{"compound": "spinel Hf₃N₄", "method": "DFT (r2SCAN)", "energy relative to the I-43d structure [meV/atom]": -64.35}